With DFT (r2SCAN), we obtain for Ti4BN2 in Cmcm a mass per unit volume of 4.98 g cm⁻³, a decomposition energy ΔE_d (compound minus competing phases) of 26 meV atom⁻¹, an atomization energy per atom of 6.37 eV per atom and a total density of states (TDOS) at E_F of 0.36 per eV per atom.

Calculations on a cubic NiGeSi(110) slab in F-43m, No. 216 (without spin polarization) with RPBE yield a WF of 4.50 eV.

With r²SCAN0, we obtain for triclinic Sr7LuZr8(BO3)16 in P1, No. 1 a theoretical E_gap of 2.05 eV.

Calculations on monoclinic Ba2Au2In in C2/c, No. 15 with DFT (r2SCAN) yield a B_0 of 40 GPa.